DFT results

Q: What does PBEsol ΔSCF on r²SCAN+rVV10 geometries give for a C atom (in a molecule with no bond to the surface; bonded to 3 H and C) of intact adsorbed BuSH on amorphous SiO2 with 4.1 OH per nm² (coverage 0.69 per nm²) (remark: its lab check passed, but had no case like this; one small patch, and a learned potential made the glass; the surface is metastable, as it has a lower form)?
A: The C 1s core-electron binding energy (CEBE) from the adsorbate-free substrate's vacuum level on a scale anchored to one measured line is 289.48 eV.

Q: What does rev-vdW-DF2 give for the decomposition of adsorbed BOC(CF3)(CHC(CF3)(O)) to adsorbed hexafluoroacetylacetonate and an adsorbed boron atom on Cu(111) (hfac: hexafluoroacetylacetonate) (remark: this method missed its lab check)?
A: The forward activation barrier from the adsorbed reactant is 1.92 eV.

Task: estimate the HISS result for F on O's site next to interstitial H in monoclinic HfO2 (space group P21/c) (on the O site with 3 Hf neighbours at a mean 2.08 Å, net spin 1 μB at charge +1 and 0 μB at charge 0, in a metastable form at charge 0) (remark: one charge is never the lowest (negative U)).
Answer: generalised configuration coordinate offset ΔQ between the +1 and 0 charge states 2.36 amu^½ Å and ΔR_max between charge states +1 and 0 0.12 Å

Task: estimate the HSE06-D3(BJ)//r²SCAN+rVV10 result for the reaction O-ZrCl3* + H2O → O-ZrCl2(OH)* + HCl (co-reactant's ligand exchange; following O-H* + ZrCl4 → O-ZrCl3* + HCl; the grafted Zr is bonded to one O and one OH of the surface) on a-InGaZnO4 with 6.9 OH/nm² (1.16 nm² supercell) (remark: not checked against measurements; one patch of a glass that a learned potential made; other bonds change too; the reference surface relaxed to a lower form).
Answer: reaction energy after desorption of the gaseous product, relative to the separated reactants 0.54 eV, reaction energy from separated reactants to adsorbed products, before desorption 0.14 eV and desorption energy E_des (gaseous product) 0.40 eV

Task: estimate the r²SCAN+rVV10 with PBEsol's Born charges and ε∞ result for perovskite-type BaZrO3 (coherent (111) film at +2% biaxial strain, one R-3c domain, pseudocubic axes a, b, c from shortest to longest, 0 K, strain held constant) (remark: not checked against measurements).
Answer: smallest eigenvalue of the static dielectric tensor 49.9, middle eigenvalue of the static dielectric tensor 68.2 and highest principal value of the static permittivity tensor 69.2

Task: estimate the rev-vdW-DF2 result for the band of the rock of CH3 bonded to C (mixed with the rock of CH2 bonded to C and N; the 3rd highest in wavenumber of 3 such; 2 modes per cell) at the reacting site after the step N-H* + Hf(NEtMe)4 → N-Hf(NEtMe)3* + HNEtMe on AlN(10-10), with one NH2 on each top Al and one H on each top N (0.9 nm² cell) (remark: not checked against measurements; the product may have lower forms).
Answer: out-of-plane IR intensity per cell 8.0 km/mol

Task: estimate the r²SCAN-D4/SMD//B3LYP-D4 with no outer waters result for the aqueous conversion of [ZrF(OH)2(H2O)4]⁺ (pentagonal bipyramidal, singlet) to [ZrF(OH)2(H2O)3]⁺ (octahedral, singlet) (mass-balanced with liquid-phase water) (remark: not checked against measurements).
Answer: ΔG°(25 °C) -9.6 kJ/mol

Q: What does PBEsol + Boltzmann transport with a constant mean free path give for La5 Ru2 (space group C2/c) (r2SCAN-relaxed structure, b < c < a) (remark: the same calculation in r2SCAN missed its lab check)?
A: The low-field ordinary Hall constant at 295 K, averaged over field directions (positive if hole-like) is -1.42 ×10⁻¹⁰ m³/C.